Calculated properties

Calculations on one added water molecule, intact or split into two hydroxyls, in amorphous In-Ga oxide (In:Ga = 1:5) (Fermi level set to the conduction-band minimum, against water vapor) with r²SCAN (remark: a learned potential made the glass; not checked against measurements, and a related check on crystals missed; without dispersion) yield a standard deviation over sites beside voids of the formation energy (charge 0, as two hydroxyls) of 0.29 eV and a standard deviation over sites beside voids of the formation energy (charge 0, as a whole molecule) of 0.23 eV.